compound & space group & case & theory & remark & result \\
\hline
magnesium and silicon co-doped GaN, hexagonal BN-like polymorph with planarity enforced, 16.7% and 16.7% of cation sites respectively & - & on a wurtzite-phase (0001) template at -2% epitaxial strain, single quasirandom Ga$_{32}$Mg$_{8}$Si$_{8}$N$_{48}$ supercell & GGA-PBEsol & not checked against measurements & cell parameter a 3.108 angstrom; unit-cell edge c 5.342 angstrom \\
amorphous Ga-Zn mixed oxide with a molar Ga-to-Zn ratio of 2:1 & - & O atom (bonded to 2 Ga and 1 Zn; 3.27 Å from the defect) at an O vacancy holding one H (charge -1; as H on metal; the missing O was bonded to 2 Ga and 1 Zn; nearest metals Zn at 1.8 Å, Ga at 1.8 Å, Ga at 2.4 Å, Ga at 3.0 Å and Ga at 3.2 Å) & HSE06 on r2SCAN geometries & such values missed their lab check; a learned potential made the glass; it may ionize in a larger cell; metals trap two of the electrons & ¹⁷O NMR quadrupolar coupling parameter C_Q 4.32 MHz \\
gas-phase ion-pair formation e⁻ + AlMe(NMe2)2 → AlMe(NMe2)⁻ + NMe2⁺ (rearranged) + e⁻ & - & - & r2SCAN-D4//ωB97X-D3(BJ) & not checked against measurements & thermodynamic threshold (T = 0 K) 8.74 eV \\
amorphous In-Ga mixed oxide with a molar In-to-Ga ratio of 1:2 & - & O atom (neighbours Ga at 1.85 Å (which has 5 O), Ga at 1.94 Å (5 O), In at 2.14 Å (6 O)), sample 3, generated by quenching, no defect introduced, smeared by 1 eV, energy axis anchored to the peak position measured for ZnO & LAK with a full core hole on r2SCAN geometries & not checked against measurements; a learned potential made the glass & peak absorption cross section at the oxygen K edge (1st peak out of 3) 1.08 Mb; oxygen K-edge photoabsorption cross section at peak 2 of 3 0.72 Mb; oxygen K-edge X-ray absorption cross section at peak 3 of 3 0.53 Mb \\
reaction Zr(CH3O)(MeCp)(CH3)* → Zr(MeCp)(CH3)* + CH3O* on Al-terminated D023-ZrAl3(110) & - & - & harmonic transition-state theory on r2SCAN+rVV10//rev-vdW-DF2 & the same calculation in rev-vdW-DF2 missed its lab check on barriers & base-10 logarithm of the forward reaction rate constant in s⁻¹ at 200 °C 4.0; base-10 logarithm of the forward reaction rate constant in s⁻¹ at 300 °C 5.6; base-10 logarithm of the forward reaction rate constant in s⁻¹ at 400 °C 6.7; common logarithm of the rate constant of the back reaction in s⁻¹ per site, at 300 °C and unit coverages 2.8 \\
amorphous In-Ga mixed oxide with a molar In-to-Ga ratio of 3:1 & - & In atom (bonded to 6 O at 2.06 to 2.47 Å), melt-quench model no. 7, without defects & r2SCAN with semicore states & such values missed their lab check, which had only other elements; a learned potential made the glass & ¹¹⁵In quadrupolar coupling constant C_Q 355 MHz \\
clean (111) surface of iridium & - & band of the antisymmetric deformation of CH3 bonded to N (mixed with the umbrella of CH3 bonded to N; the higher in wavenumber of 2 such; 16 modes per cell) at the reacting site after the step Hf(NMe2)4 → Hf(NMe2)3* + NMe2*, supercell cross-section 1.0 nm² & rev-vdW-DF2 & such values missed their lab check in r2SCAN+rVV10; the product may have lower forms & intensity-weighted mean harmonic frequency 1431 cm⁻¹ \\
monoclinic HfO$_{2}$ & - & complex formed by aluminum on the hafnium site and tantalum on the hafnium site, most stable geometry for each charge state & r2SCAN meta-GGA & the supercell may bias an open shell's anisotropy; not checked against measurements & dE_f/dε_∥ ((001) biaxial strain, tension positive, charge state -1, E$_{F}$ = E$_{VBM}$) 215 meV/%; strain derivative of the defect formation energy under uniaxial tension along [100], charge state -1, Fermi level at the VBM -8 meV/% \\
amorphous indium gallium zinc oxide with an atomic ratio of In:Ga:Zn = 1:1:4 & - & In atom (bonded to 5 O at 2.07 to 2.28 Å), melt-quench model no. 6, without defects & LAK on r2SCAN geometries & such values missed their lab check, which had only other elements; a learned potential made the glass & ¹¹⁵In quadrupolar coupling constant C_Q -274 MHz \\
h-BN & P63/mmc & Mg on B's site next to a vacancy of N, at the measured lattice, charge 0, atom: B with 2 N at 1.42 to 1.46 Å, 1.4 Å from the defect & HSE06 ΔSCF on r2SCAN geometries & such values missed their lab check, which had only other elements & B 1s core-level shift relative to the perfect crystal 0.11 eV \\
the reaction SiH2CH3* → CH3* + SiH2* on Ni/Si-terminated NiSi(010) (axes b < a < c) & - & - & r2SCAN+rVV10//rev-vdW-DF2 & not checked against measurements; a bond is so stretched that an adsorbate may be little more than its pieces & reaction energy E$_{rxn}$, non-interacting separate adsorbates -0.58 eV \\
initially bare Mo(110), then modified (added Cl: 7.2 per nm²) & - & recoil ejection of Cl from the surface, kick along the outward normal to the Cl atom, which has 3 Cl-Mo bonds to the surface and is outermost, 0.84 nm² cell at 0 K & r2SCAN+rVV10 on r2SCAN geometries & the same calculation in r2SCAN missed its lab check on differences between elements' cohesive energies & single-point removal energy of neutral Cl with no geometry optimization 4.37 eV \\
amorphous In-Ga mixed oxide with a molar In-to-Ga ratio of 2:1 & - & O atom (bonded to 3 In and 1 Ga; 3.73 Å from the defect) at interstitial H (charge +1; as a hydroxyl; nearest metals In at 2.5 Å, In at 2.7 Å, Ga at 2.7 Å, In at 2.7 Å and In at 2.9 Å) & r2SCAN meta-GGA & not checked against measurements; a learned potential made the glass; without the cell's charged background, about 0.2 eV higher per unit of positive charge; with the core hole its sign may differ & initial-state contribution to the O 1s binding energy shift from the average over O atoms in the defect-free film 0.29 eV; O 1s binding energy shift without final-state effects, relative to the same atom in the absence of the defect 0.08 eV \\
gas-phase protolytic release of MeCpH from (MeCp)Rh(chd) by PH$_{3}$, leaving Rh(PH$_{2}$)(chd) & - & MeCpH: 1-methylcyclopentadiene, chd: 1,3-cyclohexadiene & transition-state theory with Eckart tunneling on r2SCAN-D4//ωB97X-D3(BJ) & the same calculation in ωB97M-V missed its lab check on rates & log10 rate constant (cm3 molecule-1 s-1, 100 °C, high-P limit) -29.5; log10 rate constant (cm3 molecule-1 s-1, 200 °C, high-P limit) -24.7; log10 rate constant (cm3 molecule-1 s-1, 300 °C, high-P limit) -22.2; log10 rate constant (cm3 molecule-1 s-1, 400 °C, high-P limit) -20.8 \\
a 6-atom Zn cluster on α-cristobalite SiO2(101) with 4.9 single silanols per nm² & - & unreacted with the surface & HSE06+D3(BJ)//r2SCAN+rVV10 & the same calculation in r2SCAN+rVV10 missed its lab check; the flat form isn't level & energy of the heaped or upright form relative to the flat-lying form -0.28 eV \\
monoclinic ZrO$_{2}$ & - & rhodium on the zirconium site, charge -3, atom: O with 2 Zr at 2.02 to 2.14 Å and 1 Rh at 2.09 Å, 2.1 Å from the defect & r2SCAN ΔSCF & such values missed their lab check & ΔE$_{B}$(O 1s) relative to the same site in the perfect lattice -0.76 eV; O 1s core-level shift with respect to the site-averaged pristine bulk value -0.99 eV; O 1s BE shift due to initial-state effects, relative to the same lattice site in the pristine bulk -0.51 eV; core-hole screening component of the oxygen 1s XPS chemical shift vs. the same crystallographic site in the defect-free crystal -0.25 eV \\
P vacancy near the interface of coherently strained In$_{0.5}$Ga$_{0.5}$P on GaAs(001) & - & in the In$_{0.5}$Ga$_{0.5}$P, 0.7 Å away from interface 1, site bonded to 3 gallium and 1 indium atoms & HSE06 hybrid DFT & one site in one model & net magnetic moment (spin only) in charge state -2 1 μ_B; shortest distance between neighbouring atoms across the vacancy, Ga-In, charge state -2 2.75 angstrom; Hirshfeld spin on the main spin-bearing atom, Ga, q = -2 0.28 μ_B \\
alpha-BeO & - & vacancy on the oxygen sublattice, net magnetization 0 μB (q = +2), 1 μB (q = +1) & HSE06 + one-dimensional multiphonon theory & other routes probably dominate; such values missed their lab check badly, and real capture can be far faster & σ$_{n}$(T = 300 K) for direct multiphonon capture of an electron at a defect of charge +2 6.6e-24 cm²; σ$_{n}$(T = 150 K) for direct multiphonon capture of an electron at a defect of charge +2 3.5e-24 cm²; σ$_{n}$(T = 450 K) for direct multiphonon capture of an electron at a defect of charge +2 3.5e-23 cm²; electron capture coefficient C$_{n}$ at 300 K by direct multiphonon capture, initial charge state +2 1e-16 cm³/s; E$_{σ}$ for electron capture near 300 K, initial charge state q = +2 0.07 eV \\
SiO2 on the polar faces of GaN & - & Ga atom (bonded to 2 N at 1.91 to 1.94 Å and 1 Ga at 2.47 Å; 2.5 Å from the defect's centre; 1.4 Å into the GaN from the interface at the Ga face (0001) of GaN) at an N vacancy with added F (charge 0; 0.2 Å into the GaN from the interface at the Ga face (0001) of GaN) in a stack & PBEsol ΔSCF on HSE06 geometries & atoms' shifts narrowly missed their lab check; one small model of the interface & Ga 2p binding energy shift with respect to the same atom without the defect -0.39 eV; initial-state Ga 2p binding energy shift relative to the same atom in the defect-free structure 0.10 eV; final-state contribution to the Ga 2p core-level shift relative to the same atom without the defect -0.49 eV \\
the first transition state in the aqueous cleavage of the Si-O bond of Si(OSiH3)3-OSiH3 (a cluster model of SiO2) by H3PO4 with H3O⁺ & - & 3 further explicit waters, etchant at 1 mol/L, its parts already together, associative path; at this point: Si-O forms and 2 H transfers & ωB97M-V/SMD//B3LYP-D4 & - & Wiberg bond order (WBO) of the silicon–oxygen bond to the leaving group 0.46; IAO charge on the central Si atom 1.87 e; charge of the departing O atom in the intrinsic atomic orbital basis -0.89 e; Wiberg index for the partially formed Si-O bond 0.41 \\
gas-phase formation of TaH$_{2}$F$_{3}$ and BH$_{2}$F from TaHF$_{4}$ and BH$_{3}$ via ligand exchange & - & - & PBE0-D3(BJ)//ωB97X-D3(BJ) & not checked against measurements & heat of reaction ΔH at 298 K 33.3 kJ/mol \\
atomic H adsorbed on Al/Ni-terminated NiAl(110) precovered with 6.4 NH per nm² & - & cell cross-section 0.94 nm^2 & optB88-vdW//rev-vdW-DF2 & the same calculation in rev-vdW-DF2 missed its lab check on clean surfaces & energy of formation from H$_{2}$(g) -0.31 eV; ΔE$_{ads}$ relative to the clean surface (positive = weaker adsorption) -0.06 eV \\
cubic ZnTe & - & complex formed by aluminum on the zinc site and the hydrogen interstitial, charge 0, C3v symmetry, local vibrational mode: the highest of 3, mainly a stretch of Al-H & PBEsol at r2SCAN's lattice & - & harmonic wavenumber for a supercell of 64 lattice sites with single-k-point sampling 1659 cm⁻¹ \\
magnesium and vanadium co-doped AlN, hexagonal BN-like polymorph with planarity enforced, 25% and 12.5% of cation sites respectively & - & cell and ions relaxed to zero stress, single Al$_{30}$Mg$_{12}$V$_{6}$N$_{48}$ SQS cell & r2SCAN+rVV10 & - & effective coordination number (ECN) of N 4.5; mean bond distance of N to its bonded neighbours 1.964 angstrom \\